Calculated properties

* Ge(111) covered by 1 ML H (one per top Ge atom), etch step (*Ge)3Ge(NH2) + HCl(g) → (*Ge)2GeCl(NH2) + *GeH (HCl breaking the Ge-Ge back bond), surface area of 1.25 nm² per cell: r2SCAN+rVV10 (remark: this method missed its lab check on barriers; a higher saddle may lie on the way) activation barrier (from the adsorbed state) 1.98 eV, transition-state energy (relative to the separated reactants) 1.28 eV, reverse barrier 1.00 eV
* a-In-Ga-O (cation ratio In:Ga = 2:1), O atom (neighbours Ga at 1.88 Å (which has 4 O), In at 2.18 Å (5 O), In at 2.19 Å (6 O), In at 2.22 Å (5 O); 3.11 Å from the defect) at interstitial H (charge -1; as H on metal; nearest metals In at 1.9 Å, In at 2.3 Å, Ga at 3.0 Å, Ga at 3.1 Å and In at 3.2 Å): r2SCAN (remark: such values missed their lab check; a learned potential made the glass; usually not the lowest form at this charge) quadrupole coupling C_Q of ¹⁷O -2.35 MHz, field-gradient asymmetry η 0.73
* Si(CH₂SiH₃)(OH)₂-OSiH₃ cluster (modelling a low-k film or a silane monolayer) undergoing Si-O bond cleavage by HF₂⁻ in water, microsolvated by 3 extra waters, 1 mol/L etchant, associative route: LC-ωPBE-D3(BJ)/SMD//B3LYP-D4 (remark: this method missed its lab check) Gibbs energy of the first transition state relative to the separated reactants (Si-F forms, 25 °C) 63.5 kJ/mol, Gibbs energy of the intermediate relative to the separated reactants (adduct, 25 °C) 48.3 kJ/mol, Gibbs energy of the second transition state relative to the separated reactants (Si-O breaks and H transfer, 25 °C) 64.2 kJ/mol
* gaseous InFI, name: fluoroiodoindium: binary-encounter-Bethe (BEB) theory on G0W0 levels//ωB97X-D3(BJ) (remark: not checked against measurements) total electron-impact ionization cross section at 70 eV 10.6 Å², total electron-impact ionization cross section at 100 eV 10.2 Å², total electron-impact ionization cross section at 200 eV 8.26 Å², total electron-impact ionization cross section at 500 eV 5.02 Å², total electron-impact ionization cross section at 1000 eV 3.10 Å²
* monoclinic ZrO₂ (space group P2₁/c), F-Cl pair (Fᵢ–Cl_O), charge -1, spin 1/2, on the O site with 3 Zr at a mean 2.09 Å, about C1 symmetry, nucleus: Zr with 7 O at 2.04 to 2.35 Å and 1 Cl at 3.26 Å, 4.01 Å from the atom with the most spin: r2SCAN on HSE06 geometries (remark: hardly checked against measurements for such a metal; the orbital term is left out, and may be large; the isotropic part lacks core polarization; in a test radical the isotropic part was over 25% off the all-electron value) axial ⁹¹Zr hyperfine coupling b (A∥ = a + 2b) 0.99 MHz
* isolated Pd adatom on clean β-Mo₂N(001): transition-state theory on rev-vdW-DF2 (remark: the same calculation in r2SCAN+rVV10 missed its lab check on barriers) rate per path of hopping in the easiest direction (25 °C) 1.7e-10 s⁻¹, rate per path of hopping in the easiest direction (100 °C) 5.1e-06 s⁻¹, rate per path of hopping in the easiest direction (250 °C) 0.63 s⁻¹, rate per path of hopping in the easiest direction (400 °C) 420 s⁻¹
* amorphous In-Ga-Zn oxide (In:Ga:Zn = 1:2:1), Ga atom (bonded to 4 O; 2.38 Å from the defect) at interstitial H (charge +1; as a hydroxyl; nearest metals Ga at 2.4 Å, Ga at 2.8 Å, Ga at 2.8 Å, Zn at 2.8 Å and Ga at 2.9 Å): r2SCAN (remark: such values missed their lab check; a learned potential made the glass; includes a lasting rearrangement of the glass) quadrupole coupling C_Q of ⁷¹Ga -18.6 MHz, field-gradient asymmetry η 0.20
* transition state of the gas-phase ligand exchange SiHCl3 + Si(CH3)3(N(CH3)2) → SiHCl2N(CH3)2 + SiCl(CH3)3, reaction path with spin multiplicity 1: ωB97X-D3(BJ) magnitude of the imaginary frequency 136 cm-1, total Hirshfeld charge on the first reactant's atoms -0.17 e
* a-In-Ga-O (cation ratio In:Ga = 1:2), O atom (bonded to 2 In and 1 Ga; 2.30 Å from the defect) at interstitial H (charge +1; as a hydroxyl; nearest metals Ga at 2.4 Å, In at 2.6 Å, Ga at 3.1 Å, Ga at 3.2 Å and In at 3.2 Å): HSE06 on r2SCAN geometries (remark: such values missed their lab check; a learned potential made the glass; includes a lasting rearrangement of the glass) quadrupole coupling C_Q of ¹⁷O 5.86 MHz
* ZrSi₂ (space group Cmcm), Rh interstitial (Rhᵢ): optB86b-vdW on r2SCAN geometries (remark: not checked against measurements) solution energy (against bulk Rh) -1.06 eV
* HCl-dosed β-Si₃N₄(0001) with 6.0 nm⁻² OH and 6.0 nm⁻² NH, at HCl coverage 4.0 nm⁻², removal of one surface atom as SiCl4(g), surface area of 1.50 nm² per cell: rev-vdW-DF2//r2SCAN+rVV10 (remark: not checked against measurements; a rebuilt layer, which a real surface needn't reach; an upper bound; the starting surface has a lower form) removal energy (at the easiest site found, with any ligands taken from the surface) 4.50 eV
* reaction SiH3N(CH3)2* → N(CH3)2* + SiH3* on Si-terminated IrSi(011) (axes b < a < c) precovered with 5.1 F per nm², in-plane cell area 1.57 nm²: rev-vdW-DF2 (remark: this method missed its lab check on clean surfaces' barriers; the surface itself rearranges; only an estimate, as no saddle converged; the clean surface's value is doubtful) energy of the transition state less that on the clean surface, both relative to the gas 0.98 eV
* amorphous organosilicate dielectric (SiCOH) with a CH₂ bridge fraction of 0.25 (model composition Si₃₂C₁₆O₄₈H₃₂), reaction Si-C + H2S → Si-SH + H-C of one molecule with one Si-C bond, at the bond with the lowest TS energy found: r2SCAN on r2SCAN+rVV10 geometries (remark: barely checked against measurements; the glass is a bond-switching model; probably about 0.2 eV too low, to judge by coupled cluster on molecules) activation barrier (from the molecule's lowest state beside the bond) 2.36 eV
* NbC (space group Fm3̄m), In diffusion via vacancies, C-site substitutional–vacancy pair, vacancy also on the C site: r2SCAN Bader charge of In (at the transition state) -0.14 e, magnetic moment of In (at the transition state) 0 μB, relaxation volume (at the transition state) 22.5 Å³, shortest In-C distance (at the transition state) 2.12 Å, shortest In-Nb distance (at the transition state) 2.51 Å
* wurtzite GaN, Cd-Cd pair (CdGa–CdGa), M_tot = 2 μ_B at q = 0, M_tot = 1 μ_B at q = -1: HISS (remark: such values missed their lab check) vertical emission energy if radiative (electron capture at charge 0) 2.82 eV, vertical photoionization energy (electron release from charge -1) 3.91 eV, vertical emission energy if radiative (hole capture at charge -1) 0.15 eV, vertical photoionization energy (hole release from charge 0) 1.24 eV
* amorphous Ga₂O₃ (a-Ga₂O₃), O atom (bonded to 4 Ga; 2.99 Å from the defect) at interstitial H (charge +1; as a hydroxyl; nearest metals Ga at 2.3 Å, Ga at 2.6 Å, Ga at 2.7 Å, Ga at 2.7 Å and Ga at 2.9 Å): r2SCAN (remark: such values missed their lab check; a learned potential made the glass) quadrupole coupling C_Q of ¹⁷O -2.41 MHz, field-gradient asymmetry η 0.46
* H/Si(100)-(2×1) with H-Si-Si-H dimers, etch step H(g) → H (on the site's neighbour Si), with the surface's Si-Si parted (the first reaction of H• near the Si-Si back bond of (*Si)2(*SiH)SiH; biaxially strained by +2%), simulation cell of 1.23 nm²: HSE06-D3(BJ)//r2SCAN+rVV10 (remark: its k-points omit Γ, so the gap may be too wide) calculated gap of the thin slab with its surface states (before the step) 2.08 eV, highest occupied level of the slab (before the step, relative to vacuum) -5.68 eV, lowest unoccupied level of the slab (before the step, relative to vacuum) -3.60 eV, calculated gap of the thin slab with its surface states (with the products adsorbed) 1.18 eV
* zinc-blende GaAs (space group F4̄3m), H-vacancy pair (Hᵢ–Va_Ga), M_tot = 1 μ_B at q = -1, M_tot = 0 μ_B at q = -2: r2SCAN (remark: such barriers missed their lab check, and real ones can be far lower) classical capture barrier from the configuration-coordinate curves (electron capture at charge -1) 0.42 eV, Marcus capture barrier (electron capture at charge -1) 0.81 eV, Marcus capture barrier (hole capture at charge -2) 0.18 eV
* cubic Y₂O₃, F-F pair (FO–FO), charge -1, spin 1/2, about C1 symmetry, nucleus: O with 4 Y at 2.22 to 2.28 Å, 3.97 Å from the atom with the most spin: r2SCAN on HSE06 geometries (remark: the sign means little, as η is near 1) quadrupole coupling eQVzz/h of ¹⁷O -0.87 MHz
* substitutional S at the Ru site 4.2 Å below the Al/Ru-terminated RuAl(110) surface: BEEF-vdW on rescaled rev-vdW-DF2 geometries (remark: the same calculation in rev-vdW-DF2 missed its lab check on pure metals) substitution energy (S taken from gaseous H2S minus H2, Ru returned to solid Ru) 1.61 eV
* GaF3(01-12) at its fivefold site, ligand transfer F* + NbCl5 → Cl* + NbFCl4, which hands Cl to a top Ga atom (originally bonded to 5 F), 2.01 nm² cell: rev-vdW-DF2//r2SCAN+rVV10 (remark: not checked against measurements) energy of the most strongly bound state found (relative to the separated reactants) -1.95 eV
* elementary step AlHI* → AlH* + I* on the Al/Cu-terminated η2-CuAl(001) surface, with cell axes ordered b < c < a: RPBE//rev-vdW-DF2 activation barrier from the adsorbed reactant 0.31 eV
* Si₂Cl₆* → 2 SiCl₃* over Si-terminated tetragonal MoSi₂(112) bearing 9.7 O atoms/nm², in-plane cell area 1.24 nm²: r2SCAN+rVV10//rev-vdW-DF2 (remark: the same calculation in rev-vdW-DF2 missed its lab check on clean surfaces' barriers; the surface itself rearranges; the layer rearranges into a lower form than its reference; counts from the reactant's rearranged layer; the top may be too high, as its layer is in a higher form than the reactant's; the search may have missed a lower arrangement of the layer; may include a further rebuilding of the surface; a lower path may have been missed; only an estimate, as no saddle converged) activation barrier from the adsorbed reactant 2.49 eV
* substitutional Ti on the Al site at the Σ7(321)[1̄11] symmetric tilt grain boundary in CsCl-type NiAl, 1.09 solute atoms/nm²: PBEsol + Landauer transport (remark: the same calculation in r2SCAN missed its lab check on pure metals' clean boundaries; may not be converged) specific resistance added to the clean boundary's 0.151 fΩ m², specific resistance 0.860 fΩ m², mean electron reflection probability 47.4 %, Landauer conductance per area 0.5511 ×10¹⁵ S/m²